{"formula": "Zr(NMe2)4 adsorbed on α-cristobalite SiO2(101) with 2.4 OSiMe3 and 2.4 OH per nm²", "case": "coverage 0.61 per nm², intact", "xc": "r²SCAN+rVV10", "remark": "one of several forms of this termination", "deformation energy of the surface [eV]": 0.10, "energy cost of distorting the adsorbate from its free geometry to its adsorbed geometry [eV]": 0.15, "E_int between the deformed adsorbate and surface [eV]": -1.09, "nonlocal dispersion contribution to the adsorption energy [eV]": -0.74}
{"formula": "pyridine adsorbed on Si(100)-(2×1), with one H on each dimer atom", "case": "coverage 0.85 per nm², intact", "xc": "r²SCAN+rVV10", "deformation energy of the surface [eV]": 0.01, "energy cost of distorting the adsorbate from its free geometry to its adsorbed geometry [eV]": 0.01, "E_int between the deformed adsorbate and surface [eV]": -0.32, "nonlocal dispersion contribution to the adsorption energy [eV]": -0.19}
{"formula": "TaCl5 adsorbed on hydroxylated monoclinic HfO2(-111), with 2.3 terminal OH and 2.3 bridging OH per nm²", "case": "coverage 0.76 per nm², intact", "xc": "r²SCAN+rVV10", "remark": "a bond of the surface opens", "deformation energy of the surface [eV]": 2.32, "energy cost of distorting the adsorbate from its free geometry to its adsorbed geometry [eV]": 1.68, "E_int between the deformed adsorbate and surface [eV]": -6.99, "nonlocal dispersion contribution to the adsorption energy [eV]": -0.66, "change in zero-point energy upon adsorption [eV]": 0.02, "highest harmonic ν̃ of the adsorbate [cm-1]": 393}
{"formula": "benzotriazole adsorbed on fluorinated α-Al2O3(0001), with 15.3 bridging F per nm²", "case": "coverage 0.73 per nm², intact", "xc": "r²SCAN+rVV10", "deformation energy of the surface [eV]": 0.01, "energy cost of distorting the adsorbate from its free geometry to its adsorbed geometry [eV]": 0.00, "E_int between the deformed adsorbate and surface [eV]": -0.56, "nonlocal dispersion contribution to the adsorption energy [eV]": -0.39}